| compound | space group | method | average volume per atom [Å^3/atom] |
|---|---|---|---|
| orthorhombic bismuth metasilicate | Cmc21 | PBEsol | 13.8 |
| Ge3Si | P3m1 | r²SCAN | 22.0 |